Computed values

1. tetragonal TaAs(001)/orthorhombic As₂O₅(100) stack: r2SCAN+rVV10 with HSE06 band edges (remark: this method failed a lab check: a barrier's change between two metals on one substrate) n-type Schottky barrier 0.09 eV, p-type Schottky barrier 3.69 eV
2. WTeSe on HfS2: r2SCAN+rVV10 areal binding energy 15.80 meV/Å^2, interlayer spacing 3.396 Å, dipole-induced potential step at the interface -0.084 eV
3. hexagonal BeO(112̄0)/zinc-blende ZnTe(110) heterostructure: r2SCAN+rVV10 with HSE06 band edges valence band offset ΔE_v (positive if lower in ZnTe) -3.22 eV, conduction band offset ΔE_c (positive if lower in ZnTe) 4.34 eV
4. Ni₂P on top of Ge(111): r2SCAN with HSE06 band edges (remark: this method failed its lab check) n-type Schottky barrier 0.68 eV, p-type Schottky barrier -0.03 eV
5. tetragonal Sn(110)/tetragonal WSi₂(101): r2SCAN+rVV10 interfacial work of separation 1.99 J m⁻², d_min (film–substrate) 2.75 Å, work function difference (Sn minus WSi₂) -0.64 eV
6. Al₀.₇₅Ga₀.₂₅As/AlAs heterojunction, strained to Al₀.₇₅Ga₀.₂₅As (001): HSE06 with spin–orbit coupling conduction band offset ΔE_c (positive if lower in Al₀.₇₅Ga₀.₂₅As) -0.139 eV, valence band offset ΔE_v (positive if lower in AlAs) 0.151 eV, theoretical bandgap of Al₀.₇₅Ga₀.₂₅As 1.976 eV, theoretical bandgap of AlAs 1.988 eV
7. W(110) coating on YAlO₃(100): r2SCAN+rVV10 with HSE06 band edges n-type Schottky barrier 3.05 eV
8. Li on top of GaSb(001): r2SCAN with HSE06 band edges (remark: this method failed a lab check: a barrier's change between two contacts on one III–V crystal; this method failed a lab check: a barrier's change between two nitrides or other such compounds on Si or Ge) n-type Schottky barrier 0.34 eV, p-type Schottky barrier 0.20 eV